Relaxed structures from a DFT study of interstitial H near the interface of amorphous SiO2 on monolayer MoS2

They can include metastable forms and reference structures, such as a clean host or a free molecule. Learned potentials proposed many of the starting structures, and made any amorphous part.

A periodic cell (H9Mo16O86S32Si41, net moment 1 μB), relaxed in r2SCAN+rVV10:
184
Lattice="12.6898 0 0 0 10.9897 0 0 0 22.2049" pbc="T T T"
S 0.73 0.516 1.349
S 3.89 0.523 1.336
S 7.064 0.526 1.324
S 10.256 0.521 1.339
S 2.311 3.272 1.34
S 5.481 3.262 1.325
S 8.667 3.263 1.329
S 11.847 3.261 1.337
S 3.888 6.013 1.338
S 7.065 6.013 1.341
S 5.483 8.764 1.336
S 8.672 8.773 1.329
S 0.74 6.024 1.354
S 10.273 6.026 1.379
S 2.322 8.765 1.394
S 11.834 8.769 1.364
Mo 0.733 2.348 2.898
Mo 3.901 2.355 2.886
Mo 7.071 2.354 2.88
Mo 10.252 2.356 2.888
Mo 2.318 5.097 2.902
Mo 5.473 5.088 2.88
Mo 8.659 5.085 2.889
Mo 11.856 5.082 2.899
Mo 0.721 7.848 2.921
Mo 3.908 7.834 2.901
Mo 7.087 7.857 2.878
Mo 10.245 7.872 2.91
Mo 2.317 10.607 2.91
Mo 5.482 10.604 2.883
Mo 8.646 10.595 2.875
Mo 11.836 10.596 2.909
S 3.908 0.536 4.448
S 7.068 0.526 4.437
S 10.22 0.517 4.425
S 5.49 3.267 4.438
S 8.659 3.263 4.442
S 11.839 3.261 4.448
S 7.071 6.014 4.427
S 10.249 6.011 4.441
S 5.504 8.759 4.416
S 8.649 8.776 4.445
S 0.734 0.526 4.462
S 2.321 3.263 4.451
S 0.732 6.007 4.467
S 3.909 6.004 4.453
S 2.325 8.766 4.463
S 11.828 8.771 4.476
H 4.844 9.275 6.46
H 10.628 0.911 6.916
O 11.517 1.251 7.051
O 4.627 9.883 7.179
H 11.917 6.534 7.381
H 10.235 8.148 7.747
O 9.644 8.918 7.721
O 11.054 3.824 7.751
O 0.78 2.649 8.036
O 11.145 6.492 7.955
O 7.163 9.652 8.037
Si 11.843 2.447 8.071
Si 5.625 9.973 8.434
Si 10.901 5.09 8.758
Si 8.409 8.903 8.753
O 5.447 0.469 9.049
O 3.199 1.93 9.016
O 8.038 7.401 9.219
Si 1.641 2.142 9.324
O 9.397 5.154 9.34
O 11.456 2.037 9.618
O 5.554 3.005 9.585
O 6.685 5.242 9.607
O 5.243 8.893 9.58
Si 4.649 1.687 9.71
O 0.981 0.71 9.797
O 12.026 4.876 9.902
Si 8.096 5.959 9.896
O 8.732 9.698 10.127
Si 5.592 4.381 10.417
O 4.136 5.064 10.38
O 11.219 10.544 10.424
Si 12.183 0.851 10.455
O 1.378 3.225 10.526
O 1.665 5.823 10.556
Si 0.619 4.624 10.84
O 3.542 7.538 10.999
Si 4.5 8.805 10.992
Si 9.721 10.53 11.053
O 9.157 1.07 11.175
Si 3.13 6.015 11.194
O 4.46 1.504 11.313
O 3.551 10.089 11.253
O 8.178 5.924 11.519
O 12.461 1.226 12.018
O 5.907 4.213 12.012
O 10.618 5.806 12.104
Si 3.788 0.365 12.236
O 9.202 3.489 12.24
O 5.62 8.716 12.174
Si 8.662 1.972 12.426
O 0.214 4.75 12.427
Si 9.202 5.107 12.449
O 7.037 1.973 12.499
O 0.822 9.849 12.587
O 9.759 9.905 12.561
O 2.384 0.95 12.769
O 3.096 5.685 12.794
O 12.618 7.383 12.841
Si 0.857 0.452 12.933
Si 11.943 5.927 13.014
Si 6.106 3.112 13.173
O 4.773 10.842 13.426
Si 5.859 9.632 13.491
Si 0.764 8.557 13.553
O 7.351 10.214 13.562
O 9.151 1.16 13.767
O 4.713 2.59 13.838
O 2.272 8.001 13.829
Si 8.914 10.531 13.806
O 8.921 5.372 14.012
Si 2.789 6.494 14.158
O 0.43 0.671 14.472
O 6.933 3.692 14.458
O 11.451 5.828 14.563
O 5.669 8.732 14.812
O 4.168 6.556 15.023
O 0.096 9.073 14.956
O 1.61 5.806 15.061
Si 9.943 5.844 15.161
O 9.411 9.881 15.188
Si 4.111 2.656 15.346
O 2.877 3.665 15.378
O 9.321 7.263 15.631
Si 0.293 10.54 15.628
O 3.595 1.209 15.839
Si 4.905 7.746 15.823
Si 6.822 3.438 16.051
Si 1.835 4.618 16.144
Si 9.262 8.728 16.296
O 5.254 3.197 16.372
O 9.984 4.805 16.403
O 11.767 0.013 16.547
O 7.663 2.114 16.506
O 1.643 10.532 16.514
O 0.539 3.727 16.593
O 3.807 8.605 16.647
O 7.432 4.672 16.928
O 5.993 7.203 16.923
Si 2.692 0.644 17.052
O 7.875 8.996 17.126
O 10.508 8.729 17.308
O 2.449 5.234 17.52
Si 8.92 4.644 17.603
O 9.628 0.823 17.727
O 1.914 1.837 17.81
Si 11.205 0.595 17.935
Si 8.409 1.846 17.934
Si 0.629 2.827 17.965
Si 6.708 8.232 17.966
Si 3.909 9.261 18.126
O 3.651 10.859 18.097
O 11.988 1.971 18.283
O 9.057 3.263 18.419
O 9.24 5.851 18.625
O 0.034 8.206 18.608
O 5.487 9.119 18.587
Si 11.249 8.854 18.73
H 6.731 0.666 18.887
O 2.781 8.553 19.031
O 7.377 1.353 19.071
Si 2.102 5.019 19.11
O 11.379 10.436 19.084
O 0.963 3.845 19.18
O 7.489 7.628 19.271
Si 8.957 7.068 19.605
Si 1.35 7.976 19.562
O 1.529 6.382 19.734
O 10.22 8.053 19.755
H 3.771 3.751 19.92
O 3.422 4.644 19.959
O 0.908 8.732 20.905
O 8.772 6.41 21.161
H 7.913 6.317 21.68
H 1.518 8.793 21.658
H 9.531 6.287 21.858

A periodic cell (H9Mo16O86S32Si41, charge +1), relaxed in r2SCAN+rVV10:
184
Lattice="12.6898 0 0 0 10.9897 0 0 0 22.2049" pbc="T T T"
S 0.769 0.361 1.443
S 3.928 0.365 1.439
S 7.097 0.37 1.422
S 10.29 0.365 1.425
S 2.349 3.115 1.433
S 5.516 3.107 1.424
S 8.698 3.106 1.42
S 11.879 3.107 1.426
S 0.777 5.871 1.437
S 3.928 5.862 1.433
S 7.1 5.859 1.422
S 10.296 5.872 1.441
S 5.516 8.612 1.43
S 8.703 8.62 1.422
S 2.362 8.611 1.486
S 11.87 8.612 1.451
Mo 0.768 2.196 2.991
Mo 3.937 2.199 2.987
Mo 7.11 2.199 2.979
Mo 10.284 2.198 2.98
Mo 2.353 4.945 2.995
Mo 5.516 4.939 2.978
Mo 8.696 4.938 2.974
Mo 11.882 4.941 2.98
Mo 0.76 7.69 3.011
Mo 3.949 7.683 3.002
Mo 7.116 7.697 2.971
Mo 10.281 7.705 2.996
Mo 5.52 10.444 2.99
Mo 8.688 10.443 2.971
Mo 11.869 10.441 3
Mo 2.353 10.451 3.013
S 7.11 0.371 4.541
S 10.258 0.361 4.524
S 5.527 3.114 4.541
S 8.698 3.114 4.538
S 11.87 3.117 4.533
S 7.112 5.86 4.526
S 10.28 5.855 4.533
S 5.546 8.603 4.532
S 8.685 8.616 4.538
S 0.761 0.374 4.563
S 3.945 0.379 4.557
S 2.353 3.111 4.551
S 3.945 5.849 4.553
S 0.761 5.851 4.558
S 2.358 8.607 4.565
S 11.859 8.612 4.566
O 11.382 1.317 7.041
H 4.527 8.771 6.953
H 10.763 0.635 7.319
O 4.56 9.671 7.285
O 11.05 3.896 7.706
H 10.245 8.236 7.725
O 9.669 9.018 7.701
H 12.076 6.769 7.758
O 0.739 2.7 7.986
O 11.157 6.579 7.969
O 7.168 9.703 7.978
Si 11.801 2.504 8.054
Si 5.641 9.992 8.447
Si 10.891 5.151 8.731
Si 8.412 8.966 8.72
O 5.395 0.547 8.839
O 3.169 2.003 8.939
O 8.059 7.45 9.147
Si 1.615 2.204 9.274
O 9.37 5.189 9.264
O 5.554 3.046 9.498
O 6.659 5.314 9.54
Si 4.632 1.736 9.601
O 11.426 2.095 9.596
O 5.436 9.04 9.735
O 0.955 0.774 9.753
Si 8.084 6.007 9.836
O 12.016 4.93 9.868
O 8.721 9.754 10.096
Si 5.58 4.42 10.339
O 4.105 5.064 10.302
Si 12.166 0.915 10.436
O 11.206 10.603 10.395
O 1.363 3.286 10.476
O 1.656 5.884 10.499
Si 0.613 4.686 10.805
O 3.592 7.562 10.814
Si 4.519 8.833 11.033
Si 9.708 10.582 11.034
O 9.152 1.123 11.146
Si 3.138 6.064 11.107
O 4.472 1.495 11.196
O 3.529 10.09 11.255
O 8.176 5.966 11.456
O 5.903 4.26 11.93
O 12.451 1.302 11.989
O 10.615 5.857 12.057
Si 3.784 0.412 12.174
O 9.195 3.541 12.212
O 5.508 8.667 12.314
O 7.026 2.026 12.448
Si 8.65 2.025 12.395
O 0.217 4.821 12.389
Si 9.197 5.161 12.405
O 0.805 9.927 12.532
O 9.738 9.954 12.538
O 2.384 1.026 12.687
O 3.133 5.787 12.715
O 12.607 7.455 12.787
Si 0.861 0.526 12.889
Si 11.937 5.997 12.971
Si 6.098 3.176 13.106
O 4.773 10.933 13.376
Si 0.758 8.63 13.492
Si 5.813 9.694 13.534
O 7.325 10.232 13.532
O 9.117 1.204 13.738
O 2.275 8.085 13.746
O 4.701 2.655 13.759
Si 8.883 10.575 13.781
O 8.914 5.446 13.963
Si 2.805 6.584 14.082
O 0.459 0.739 14.435
O 6.918 3.77 14.389
O 11.444 5.903 14.519
O 5.603 8.914 14.927
O 0.103 9.138 14.904
O 1.62 5.883 14.968
O 4.175 6.661 14.962
Si 9.934 5.91 15.117
O 9.379 9.939 15.172
Si 4.1 2.719 15.267
O 2.863 3.724 15.287
O 9.308 7.322 15.604
Si 0.305 10.6 15.582
O 3.594 1.272 15.771
Si 4.863 7.819 15.846
Si 6.805 3.517 15.982
Si 1.831 4.69 16.049
O 5.236 3.273 16.298
Si 9.254 8.782 16.276
O 7.645 2.192 16.44
O 9.975 4.868 16.358
O 11.774 0.066 16.5
O 0.536 3.803 16.511
O 1.651 10.586 16.474
O 3.727 8.581 16.715
O 7.416 4.748 16.866
O 5.97 7.262 16.922
Si 2.698 0.711 16.99
O 7.883 9.032 17.141
O 10.516 8.78 17.274
O 2.455 5.308 17.422
Si 8.9 4.712 17.547
O 9.628 0.912 17.646
O 1.917 1.912 17.735
Si 11.201 0.675 17.87
Si 8.394 1.915 17.861
Si 0.632 2.904 17.883
Si 6.688 8.291 17.961
O 3.664 10.934 18.038
Si 3.884 9.334 18.141
O 11.992 2.049 18.213
O 9.024 3.334 18.372
O 9.22 5.918 18.581
O 0.025 8.305 18.643
O 5.471 9.186 18.58
Si 11.233 8.941 18.703
H 6.691 0.744 18.765
O 7.367 1.387 18.991
Si 2.118 5.095 19.009
O 11.346 10.527 19.039
O 0.97 3.93 19.093
O 2.76 8.709 19.115
O 7.458 7.676 19.279
H 3.922 3.913 19.599
Si 8.946 7.14 19.55
Si 1.344 8.045 19.579
O 1.557 6.45 19.663
O 10.195 8.133 19.726
O 3.449 4.711 19.845
O 0.89 8.689 20.985
O 8.786 6.463 21.134
H 7.933 6.322 21.619
H 1.548 8.763 21.69
H 9.536 6.303 21.789

A periodic cell (H9Mo16O86S32Si41, charge -1), relaxed in r2SCAN+rVV10:
184
Lattice="12.6898 0 0 0 10.9897 0 0 0 22.2049" pbc="T T T"
H 9.817 3.52 0.297
S 8.853 2.964 1.165
S 10.256 0.098 1.436
S 11.899 2.883 1.424
S 7.074 5.605 1.439
S 10.308 5.641 1.436
S 0.757 0.126 1.458
S 3.926 0.127 1.483
S 7.083 0.168 1.492
S 5.549 2.838 1.491
S 2.357 2.877 1.461
S 0.772 5.634 1.453
S 3.926 5.601 1.466
S 2.349 8.369 1.497
S 5.512 8.369 1.463
S 8.682 8.377 1.453
S 11.854 8.371 1.466
Mo 10.256 1.986 2.924
Mo 8.712 4.666 2.93
Mo 0.763 1.958 3.01
Mo 3.92 1.96 3.038
Mo 2.337 4.703 3.025
Mo 5.504 4.673 3.022
Mo 11.871 4.713 2.99
Mo 3.929 7.436 3.021
Mo 7.111 7.436 2.998
Mo 0.747 7.452 3.026
Mo 10.268 7.455 3.011
Mo 2.333 10.207 3.032
Mo 5.505 10.19 3.038
Mo 8.655 10.193 3.014
Mo 11.855 10.205 3.01
Mo 7.063 1.935 3.14
S 10.244 0.147 4.52
S 8.711 2.878 4.535
S 11.832 2.876 4.515
S 7.125 5.589 4.535
S 10.254 5.595 4.533
S 0.739 0.134 4.577
S 3.915 0.129 4.587
S 7.085 0.083 4.622
S 2.324 2.873 4.585
S 5.477 2.879 4.628
S 0.739 5.618 4.579
S 3.929 5.608 4.578
S 5.525 8.33 4.558
S 2.34 8.365 4.581
S 8.676 8.353 4.565
S 11.843 8.374 4.576
H 4.932 8.978 6.622
H 10.565 0.967 6.863
H 11.624 6.505 6.995
O 11.445 1.251 7.127
O 4.635 9.562 7.333
O 10.993 3.894 7.682
H 10.27 8.268 7.69
O 9.713 9.062 7.723
O 11.064 6.562 7.778
Si 11.784 2.527 8.032
O 0.719 2.742 7.953
O 7.227 9.807 8.008
Si 5.685 10.048 8.445
Si 10.857 5.195 8.645
Si 8.456 9.027 8.724
O 5.36 0.609 8.778
O 3.165 2.104 8.909
O 8.048 7.515 9.136
Si 1.61 2.298 9.241
O 9.37 5.251 9.277
O 5.564 3.096 9.491
O 6.647 5.376 9.521
Si 4.623 1.795 9.559
O 11.445 2.2 9.612
O 0.977 0.874 9.772
O 12.014 5.066 9.775
Si 8.073 6.071 9.816
O 5.521 9.205 9.818
O 8.774 9.779 10.122
Si 5.572 4.476 10.32
O 4.085 5.093 10.295
Si 12.181 1.016 10.439
O 1.358 3.415 10.412
O 11.236 10.696 10.424
O 1.665 6.008 10.459
Si 0.602 4.816 10.721
O 3.681 7.609 10.758
Si 4.552 8.905 11.05
Si 9.734 10.654 11.041
O 9.148 1.188 11.134
Si 3.147 6.142 11.074
O 4.456 1.53 11.152
O 3.51 10.119 11.292
O 8.149 6.038 11.438
O 5.901 4.333 11.912
O 12.466 1.419 11.991
O 10.595 5.948 12.012
Si 3.781 0.471 12.16
O 9.185 3.621 12.189
O 0.205 4.937 12.309
O 7.017 2.099 12.417
Si 8.642 2.102 12.373
Si 9.185 5.244 12.379
O 5.496 8.719 12.363
O 0.789 10.027 12.52
O 9.762 10.048 12.555
O 2.394 1.102 12.687
O 3.121 5.893 12.688
O 12.58 7.562 12.759
Si 0.863 0.624 12.886
Si 11.923 6.094 12.918
Si 6.099 3.251 13.089
O 4.792 0.036 13.358
Si 0.734 8.728 13.477
Si 5.818 9.78 13.549
O 7.334 10.308 13.517
O 9.105 1.299 13.726
O 4.697 2.742 13.739
O 2.25 8.178 13.725
Si 8.888 10.666 13.786
O 8.914 5.541 13.934
Si 2.805 6.686 14.063
O 0.457 0.837 14.427
O 6.934 3.836 14.361
O 11.449 5.971 14.467
O 4.186 6.778 14.921
O 0.082 9.24 14.887
O 1.639 5.978 14.966
O 5.598 9.038 14.956
Si 9.944 6.005 15.085
O 9.377 10.05 15.18
Si 4.105 2.813 15.254
O 2.86 3.81 15.268
O 9.351 7.437 15.542
Si 0.303 10.697 15.578
O 3.61 1.365 15.762
Si 4.864 7.913 15.85
Si 6.815 3.623 15.965
Si 1.851 4.786 16.053
O 5.241 3.391 16.26
O 9.977 4.96 16.315
Si 9.263 8.871 16.276
O 7.635 2.299 16.448
O 1.672 10.666 16.429
O 11.795 0.192 16.504
O 0.55 3.913 16.518
O 3.705 8.65 16.706
O 7.425 4.87 16.808
O 5.965 7.343 16.912
Si 2.704 0.794 16.974
O 7.874 9.103 17.102
O 10.538 8.905 17.244
O 2.493 5.399 17.417
Si 8.901 4.873 17.525
O 9.643 1.066 17.616
O 1.901 1.986 17.7
Si 11.202 0.789 17.876
Si 8.408 2.061 17.868
Si 0.646 3.002 17.888
O 3.656 0.021 18.02
Si 6.7 8.361 17.967
Si 3.877 9.409 18.133
O 12 2.161 18.223
O 9.023 3.492 18.351
O 9.208 6.13 18.459
O 5.463 9.27 18.546
O 0.007 8.447 18.651
Si 11.187 9.041 18.718
H 6.746 0.867 18.839
O 7.416 1.53 19.02
Si 2.135 5.206 19.003
O 11.315 10.64 19.034
O 1.007 4.022 19.091
O 2.744 8.791 19.099
O 7.443 7.779 19.276
O 1.509 6.55 19.627
Si 1.316 8.154 19.583
O 3.513 4.802 19.738
Si 8.918 7.185 19.655
O 10.146 8.261 19.698
H 3.554 4.802 20.699
O 0.902 8.79 20.997
O 8.87 6.472 21.086
H 8.039 6.202 21.494
H 1.511 8.731 21.748

A periodic cell (H9Mo16O86S32Si41, net moment 1 μB), relaxed in r2SCAN+rVV10:
184
Lattice="12.6898 0 0 0 10.9897 0 0 0 22.2049" pbc="T T T"
H 9.696 3.338 0.339
S 8.835 2.836 1.308
S 0.805 0.032 1.497
S 3.965 0.035 1.512
S 7.124 0.042 1.509
S 10.316 0.01 1.468
S 2.391 2.785 1.499
S 5.559 2.765 1.511
S 11.938 2.786 1.472
S 0.811 5.539 1.493
S 3.965 5.52 1.5
S 7.123 5.528 1.476
S 10.343 5.552 1.475
S 2.394 8.276 1.534
S 5.549 8.279 1.497
S 8.73 8.288 1.484
S 11.903 8.274 1.499
Mo 0.804 1.865 3.048
Mo 10.327 1.867 2.992
Mo 5.558 4.602 3.047
Mo 8.746 4.613 2.991
Mo 11.908 4.62 3.035
Mo 7.151 7.356 3.033
Mo 10.313 7.364 3.044
Mo 8.722 10.108 3.038
Mo 11.9 10.109 3.044
Mo 7.097 1.837 3.116
Mo 3.962 1.869 3.065
Mo 2.381 4.611 3.062
Mo 3.975 7.349 3.061
Mo 0.794 7.359 3.063
Mo 2.381 10.115 3.071
Mo 5.549 10.101 3.067
S 8.74 2.781 4.55
S 0.784 0.041 4.617
S 3.964 0.043 4.621
S 7.137 0.007 4.638
S 10.301 0.043 4.567
S 2.372 2.78 4.62
S 5.534 2.787 4.642
S 11.888 2.786 4.569
S 0.786 5.525 4.617
S 3.977 5.518 4.614
S 7.165 5.515 4.577
S 10.302 5.518 4.581
S 2.385 8.274 4.622
S 5.571 8.252 4.599
S 8.725 8.274 4.598
S 11.89 8.28 4.612
H 4.856 8.779 6.836
O 11.179 1.351 7.1
H 11.857 6.703 7.258
O 4.623 9.567 7.339
H 10.803 0.546 7.471
O 10.996 3.951 7.657
H 10.252 8.348 7.693
O 9.715 9.158 7.739
O 11.049 6.632 7.779
O 0.658 2.728 7.909
Si 11.717 2.552 8.031
O 7.21 9.852 7.999
Si 5.669 10.087 8.452
Si 10.85 5.247 8.629
O 5.311 0.649 8.715
Si 8.437 9.078 8.728
O 3.123 2.134 8.857
O 8.046 7.551 9.089
Si 1.569 2.321 9.202
O 9.351 5.291 9.223
O 5.529 3.132 9.44
Si 4.583 1.835 9.516
O 6.635 5.41 9.48
O 11.407 2.226 9.608
O 12.01 5.114 9.747
O 0.94 0.902 9.753
Si 8.059 6.107 9.782
O 5.536 9.27 9.839
O 8.746 9.811 10.133
Si 5.558 4.508 10.28
O 4.073 5.13 10.255
Si 12.157 1.052 10.446
O 1.329 3.449 10.361
O 1.661 6.046 10.427
O 11.207 10.732 10.406
Si 0.597 4.857 10.697
O 3.689 7.646 10.71
Si 3.146 6.184 11.042
Si 9.711 10.689 11.048
O 9.132 1.224 11.128
O 4.421 1.561 11.104
Si 4.542 8.942 11.051
O 3.489 10.149 11.28
O 8.142 6.074 11.401
O 5.892 4.362 11.868
O 12.448 1.46 11.988
O 10.585 5.973 11.983
Si 3.762 0.51 12.135
O 9.162 3.658 12.173
O 0.2 4.976 12.282
O 6.996 2.131 12.396
Si 8.621 2.14 12.366
Si 9.169 5.282 12.356
O 5.468 8.747 12.373
O 0.765 10.068 12.501
O 9.748 10.087 12.559
O 2.376 1.141 12.665
O 3.123 5.94 12.654
O 12.562 7.599 12.73
Si 0.849 0.661 12.879
Si 11.91 6.128 12.893
Si 6.082 3.291 13.059
O 4.785 0.088 13.325
Si 0.717 8.763 13.453
Si 5.795 9.823 13.547
O 7.318 10.333 13.519
O 9.08 1.338 13.719
O 4.678 2.786 13.703
O 2.236 8.217 13.689
Si 8.869 10.705 13.79
O 8.896 5.594 13.907
Si 2.794 6.727 14.031
O 6.915 3.885 14.327
O 0.445 0.87 14.42
O 11.434 6.005 14.44
O 1.62 6.01 14.918
O 4.167 6.821 14.9
O 0.072 9.268 14.869
O 5.55 9.102 14.962
Si 9.93 6.047 15.061
Si 4.088 2.853 15.22
O 2.833 3.836 15.226
O 9.366 10.096 15.182
O 9.344 7.479 15.526
Si 0.3 10.721 15.565
O 3.607 1.401 15.734
Si 4.835 7.952 15.841
Si 6.794 3.672 15.933
Si 1.829 4.819 16.006
O 5.219 3.443 16.225
O 9.96 5 16.291
Si 9.252 8.908 16.268
O 7.61 2.344 16.415
O 1.677 10.69 16.403
O 11.8 0.207 16.506
O 0.531 3.949 16.485
O 3.674 8.662 16.718
O 7.408 4.914 16.782
Si 2.701 0.827 16.943
O 5.948 7.382 16.891
O 7.863 9.134 17.098
O 10.524 8.932 17.245
O 2.477 5.44 17.365
Si 8.884 4.91 17.497
O 9.635 1.116 17.57
O 1.888 2.018 17.665
Si 8.392 2.098 17.826
Si 11.188 0.83 17.855
Si 0.636 3.036 17.852
O 3.653 0.06 17.996
Si 6.682 8.394 17.951
Si 3.862 9.448 18.126
O 11.991 2.199 18.205
O 8.998 3.528 18.327
O 9.197 6.156 18.45
O 5.448 9.3 18.54
O 12.675 8.508 18.685
Si 11.161 9.09 18.718
H 6.7 0.929 18.76
Si 2.128 5.246 18.948
O 7.408 1.54 18.978
O 11.272 10.692 19.031
O 1.005 4.059 19.055
O 2.728 8.857 19.115
O 7.423 7.801 19.261
O 1.508 6.587 19.585
Si 8.903 7.22 19.633
Si 1.31 8.191 19.58
O 3.514 4.846 19.679
O 10.123 8.302 19.702
H 3.54 4.823 20.638
O 0.923 8.772 21.034
O 8.847 6.521 21.084
H 8.011 6.145 21.377
H 1.595 8.743 21.726

A periodic cell (H9Mo16O86S32Si41, charge -1), relaxed in r2SCAN+rVV10:
184
Lattice="12.6898 0 0 0 10.9897 0 0 0 22.2049" pbc="T T T"
H 9.696 5.138 0.881
S 10.836 5.824 1.053
S 0.903 0.122 1.51
S 4.069 0.116 1.524
S 7.228 0.113 1.524
S 10.402 0.11 1.508
S 11.981 2.838 1.481
S 2.494 2.865 1.515
S 0.983 5.617 1.48
S 4.098 5.599 1.537
S 5.661 8.335 1.537
S 8.797 8.338 1.486
S 2.512 8.363 1.534
S 12.029 8.404 1.487
S 5.661 2.858 1.563
S 8.81 2.894 1.576
S 7.273 5.559 1.586
Mo 12.014 4.721 2.965
Mo 0.902 7.443 3.049
Mo 10.436 7.412 2.967
Mo 4.061 1.941 3.088
Mo 7.234 1.916 3.116
Mo 10.392 1.933 3.076
Mo 0.893 1.954 3.053
Mo 2.497 4.694 3.079
Mo 5.642 4.684 3.128
Mo 4.07 7.427 3.091
Mo 7.24 7.404 3.092
Mo 2.48 10.197 3.079
Mo 5.646 10.18 3.081
Mo 8.821 10.158 3.053
Mo 12.004 10.191 3.063
Mo 8.761 4.642 3.252
S 0.884 0.129 4.625
S 4.059 0.115 4.638
S 7.243 0.065 4.642
S 10.394 0.08 4.599
S 2.462 2.859 4.632
S 11.994 2.902 4.568
S 0.865 5.605 4.594
S 10.446 5.611 4.551
S 5.661 8.342 4.627
S 8.861 8.316 4.592
S 11.977 8.33 4.587
S 2.465 8.356 4.629
S 5.639 2.835 4.669
S 8.824 2.781 4.707
S 4.046 5.606 4.665
S 7.193 5.615 4.719
H 11.001 6.371 6.745
H 4.946 8.897 6.676
H 10.498 0.841 7.092
O 11.365 1.248 7.158
O 4.616 9.445 7.401
O 10.9 3.891 7.687
O 10.956 6.545 7.702
H 10.259 8.313 7.719
O 9.693 9.101 7.771
O 0.64 2.759 7.936
Si 11.709 2.538 8.043
O 7.202 9.836 8.04
Si 5.652 10.053 8.465
Si 10.772 5.214 8.621
O 5.271 0.62 8.702
Si 8.422 9.036 8.753
O 3.099 2.143 8.887
O 8.001 7.519 9.132
Si 1.545 2.339 9.221
O 9.296 5.233 9.297
Si 4.556 1.795 9.52
O 5.513 3.087 9.478
O 6.57 5.391 9.509
O 11.386 2.237 9.632
O 11.951 5.15 9.735
O 0.925 0.919 9.78
Si 8.003 6.073 9.813
O 5.524 9.302 9.893
O 8.74 9.763 10.166
Si 5.505 4.472 10.297
O 4.005 5.061 10.277
O 1.289 3.474 10.374
O 1.616 6.065 10.443
O 11.194 10.727 10.437
Si 12.132 1.054 10.453
Si 0.538 4.878 10.681
O 3.712 7.59 10.699
Si 3.107 6.155 11.044
O 9.094 1.192 11.146
O 4.391 1.487 11.105
Si 4.522 8.904 11.07
Si 9.697 10.663 11.063
O 3.434 10.077 11.33
O 8.066 6.042 11.437
O 5.837 4.334 11.889
O 12.422 1.456 12.005
O 10.516 5.965 12.003
Si 3.726 0.456 12.147
O 9.119 3.63 12.194
O 0.141 4.98 12.271
O 6.956 2.102 12.413
Si 8.582 2.11 12.379
Si 9.11 5.255 12.374
O 5.436 8.699 12.401
O 0.713 10.052 12.518
O 9.739 10.07 12.583
O 2.349 1.103 12.687
O 3.083 5.93 12.663
O 12.492 7.591 12.754
Si 0.814 0.645 12.891
Si 11.849 6.115 12.9
Si 6.035 3.259 13.069
O 4.759 0.049 13.338
Si 0.661 8.749 13.467
O 7.295 10.3 13.518
Si 5.773 9.787 13.557
O 9.04 1.314 13.738
O 4.633 2.746 13.711
O 2.178 8.197 13.703
Si 8.842 10.678 13.802
O 8.843 5.556 13.931
Si 2.747 6.711 14.039
O 6.857 3.857 14.343
O 0.415 0.853 14.436
O 11.385 5.969 14.452
O 1.576 5.986 14.923
O 4.117 6.814 14.915
O 0.023 9.254 14.886
O 5.543 9.074 14.979
Si 9.882 6.014 15.075
Si 4.035 2.816 15.222
O 2.792 3.816 15.229
O 9.326 10.069 15.201
O 9.304 7.453 15.532
Si 0.238 10.71 15.579
O 3.531 1.369 15.727
Si 6.744 3.636 15.945
Si 4.798 7.94 15.853
Si 1.78 4.793 16.009
O 5.168 3.387 16.24
O 9.902 4.973 16.31
Si 9.22 8.877 16.283
O 7.578 2.32 16.422
O 11.717 0.197 16.492
O 0.479 3.918 16.476
O 1.595 10.681 16.453
O 3.641 8.678 16.712
O 7.343 4.885 16.794
O 5.895 7.363 16.918
Si 2.64 0.814 16.957
O 7.83 9.103 17.112
O 10.497 8.896 17.254
O 2.422 5.401 17.372
Si 8.82 4.893 17.514
O 9.571 1.083 17.612
O 1.857 2.023 17.683
Si 11.13 0.799 17.865
Si 8.336 2.08 17.85
Si 0.578 3.019 17.852
O 3.61 0.063 18.003
Si 6.64 8.379 17.967
Si 3.826 9.45 18.13
O 11.942 2.168 18.196
O 8.935 3.512 18.344
O 9.126 6.153 18.446
O 5.416 9.313 18.533
O 12.64 8.474 18.716
Si 11.124 9.05 18.737
H 6.781 0.77 18.842
O 7.317 1.554 18.985
Si 2.079 5.213 18.968
O 11.237 10.657 19.03
O 0.939 4.041 19.053
O 2.693 8.854 19.104
O 7.366 7.799 19.286
O 1.513 6.578 19.578
Si 1.29 8.175 19.603
H 3.786 3.967 19.74
Si 8.84 7.194 19.656
O 10.069 8.271 19.705
O 3.407 4.845 19.807
O 8.774 6.444 21.069
O 0.926 8.758 21.051
H 7.94 6.292 21.528
H 1.568 8.683 21.772
